| formula | case | theory | remark | segregation energy from an interstitial site in bulk Mo (negative if bound) (most stable site) [eV] |
|---|---|---|---|---|
| O impurity at the Σ9 (114)[1-10] symmetric tilt grain boundary in body-centered cubic Mo | Γ = 1/0.84 atoms/nm² | r2SCAN | this method missed its lab check | -2.42 |